- pair of neutral V and Pb atoms in vacuum, lowest-energy electronic solution found, classical scattering integral over the repulsive part of the pair potential, Pb impact on V at rest, energy as E_lab: scalar-relativistic r2SCAN (remark: not checked against measurements) nuclear stopping cross section (at 507 eV) 790 eV Å², nuclear stopping cross section (at 1520 eV) 1460 eV Å², nuclear stopping cross section (at 5067 eV) 2630 eV Å², nuclear stopping cross section (at 15202 eV) 4250 eV Å²
- bare TiN(100), reaction Hf(OiPr)4 → C12H27HfO4* + H* (by C-H scission, on the surface's metal atoms; Hf(OiPr)4 = tetraisopropoxohafnium), 1.78 nm² cell: RPBE//r2SCAN+rVV10 (remark: not checked against measurements) reaction energy (from the separated reactants to the adsorbed products) 1.43 eV
- cubic Rh (rhodium) (space group Fm-3m), suspended (100)-oriented film, 2.28 nm in thickness,, 12 ML, T = 300 K, I ∥ [011]: PBEsol + non-self-consistent spin-orbit coupling on rescaled r2SCAN geometries (remark: not checked against measurements) ballistic conductance per width 50.1 G₀/nm, ballistic conductance per cross-sectional area 1.71 ×10¹⁵ S/m², ratio to the bulk's ballistic conductance per area 0.750, ratio to the bulk's conductivity (at the same constant relaxation time) 0.570
- missing O atom near the interface of amorphous SiO2 with amorphous InGaZnO4, atomistic model 2, in the amorphous InGaZnO4, 0.5 Å away from interface 2: TASK (remark: one site in one model; one charge is only metastable; the defect moves or rebonds away from this site; a lower structure may be missing; the same calculation in HSE06 missed its lab check) transition level above valence band of amorphous InGaZnO4 (+2/+1) 3.73 eV
- hexagonal lanthanum oxide, carbon dopant on an oxygen site, most favourable atomic arrangement for each defect charge: DD-r2SCAN (remark: the supercell may bias an open shell's anisotropy; not checked against measurements) slope of the formation energy with tensile biaxial strain in the (001) plane (charge 0) -49 meV/%, slope of the formation energy with tensile strain under uniaxial stress along [100] (charge 0, minimum over orientations) -21 meV/%, slope of the formation energy with tensile strain under uniaxial stress along [100] (charge 0, maximum over orientations) 2 meV/%
- W (space group Im-3m), jump of one solute Co atom into a neighboring W vacancy, 2.74 Å jump with fractional vector 0.5, 0.5, 0.5: DFT (PBEsol) (remark: not checked against measurements) energy barrier 0.81 eV
- amorphous InGaZnO4 of low density (5.53 g/cm³), In atom (neighbours O at 2.07, 2.08, 2.16 and 2.17 Å; nearest metal Zn at 3.09 Å; 1.92 Å from the defect) at an O vacancy (charge +1; the missing O was bonded to 2 In and 1 Ga; nearest metals Ga at 1.9 Å, In at 1.9 Å, In at 2.5 Å, Zn at 3.2 Å and In at 3.5 Å): LAK on r2SCAN geometries (remark: not checked against measurements; a learned potential made the glass; the isotropic part lacks core polarization; this form is never the stable one in HSE06) isotropic ¹¹⁵In hyperfine coupling 845 MHz, principal ¹¹⁵In hyperfine value (smallest in size) 786 MHz, principal ¹¹⁵In hyperfine value (middle in size) 790 MHz, principal ¹¹⁵In hyperfine value (largest in size) 959 MHz
- reaction acac* → CH3C(CH)O* + CH3CO* on Ir(211), acac: acetylacetonate: rev-vdW-DF2 C-C distance in the transition state (breaking bond) 2.10 Å, magnitude of the transition state's imaginary frequency (rigid slab) 263 cm-1, net Bader charge on the adsorbate in the transition state -0.63 e, zero-point correction to the forward barrier -0.05 eV